Computed values

- Na3TlF6 (No. 159): HSE06 calculated smallest direct gap 5.48 eV
- Cs2Sc(HPO3)2F (No. 164): r²SCAN calculated Eg 5.02 eV
- YFe3RhAs12 (No. 148): r²SCAN average volume per atom 17.0 A^3/atom
- FeScAl(PO4)3 (No. 161): r²SCAN+U average volume per atom 11.8 A^3/atom
- ordered W0.5Mo0.5S2 (No. 164): r²SCAN+rVV10 D_calc 6.18 g/cc, decomposition energy (negative if stable) 6 meV per atom, E_coh 5.40 eV per atom
- Ra4Hg2SnBi (No. 123): PBEsol magnetic moment 0.00 μB per atom
- LiPtAl2 (No. 225), (111) slab: r²SCAN work function φ 3.34 eV
- Ca2GaAlO5 (No. 46): r²SCAN average volume per atom 11.5 A^3/atom
- Cd3SiP2S2 (No. 115): Meep, on r²SCAN with the gap of HSE06 metalens zone efficiency at 633 nm 52 %
- KAgO2 (No. 47), temperature: 300: Boltzmann equation in PET-MAD, on a structure that the potential relaxed and DFT didn't coherence fraction κC/κL at room temperature (MLIP, BTE) 1.70 %, fraction of the scattering of heat-carrying phonons arising from four-phonon (4ph) processes at room temperature in a Boltzmann transport calculation with a machine learning interatomic potential (MLIP) 16.7 %, Λ50 at room temperature (phonon BTE, MLIP) 15.1 nm, lattice contribution to the a-axis thermal conductivity at room temperature (MLFF + BTE) 3.04 W/m-K, lattice thermal conductivity along the b axis at room temperature from the Boltzmann transport equation with a machine-learning potential 3.72 W/m-K, lattice thermal conductivity along the c axis at room temperature (BTE, MLIP) 26.17 W/m-K
- MnPd7 (P-6m2): r²SCAN magnetic moment 0.81 μB per atom
- NiSi2 (Fm-3m), spin-orbit: if heavy: r²SCAN logarithmically averaged phonon energy ħω_log 20.2 meV, r2SCAN λ⟨ω²⟩ with spin-orbit correction where applied 209 meV²
- CaGa2O4 (Pnma): r²SCAN bulk modulus 128 GPa
- CuBeO2 (No. 131), double counting: following, kelvin: 600: r²SCAN+DMFT at 600 K percentage of magnetic-ion-derived states at the poorer edge of the DMFT gap Eg, reported as 0 if Eg is zero or set by a wide band 46 %
- AlSb7O19 (No. 5), NM calculation: r²SCAN calculated Eg 1.60 eV
- Ni4BeSi (No. 12), (100) slab, NM calculation: r²SCAN surface energy σ 2.26 J m-2
- Hg2In4O2S5Cl2 (Pm): r²SCAN+rVV10 D_calc 5.38 g/cc, decomposition energy (negative if stable) 41 meV per atom, E_coh 3.37 eV per atom
- Sc6Si10O29 (No. 2): an optimally tuned hybrid calculated Eg 8.17 eV
- SiTe (No. 160): r²SCAN+rVV10 D_calc 5.22 g/cc, decomposition energy (negative if stable) 316 meV per atom, E_coh 3.43 eV per atom
- BeB2CN4 (No. 1): rev-vdW-DF2 D_calc 2.29 g/cc, decomposition energy (negative if stable) 59 meV per atom
- Y2Bi12O14(TeO3)4TeSe2 (No. 42): HSE06 calculated smallest direct gap 2.02 eV
- CsRb4SnP3 (No. 14): r²SCAN+rVV10 formation energy from the elements -0.48 eV per atom
- MgAl(BO3)(CO3) (No. 13): r²SCAN+rVV10 shear elastic modulus 107 GPa, Young's modulus 265 GPa
- ZnBe4(CN2)5 (No. 131): r²SCANh formation energy from the elements -0.43 eV per atom